gas-phase reaction Hf(CH3O)(MeCp)2(CH3) + SiH(NH2)3 → HfH(CH3O)(MeCp)(CH3) + Si(NH2)3(cyclo[C(CH3)CHCHCHCH]), second reactant: a molecular model of a hydride on nitride; surface modeled: silicon nitride | ωB97X-D3(BJ) | Hf-C distance (reacting bond in the first reactant): 2.50 Å | Hf-C Mayer bond order (reacting bond in the first reactant): 1.63 | Hirshfeld charge on the Hf in the first reactant: 0.56 e | Si-H distance (reacting bond in the second reactant): 1.49 Å | Si-H Mayer bond order (reacting bond in the second reactant): 0.95 | Hirshfeld charge on the Si in the second reactant: 0.42 e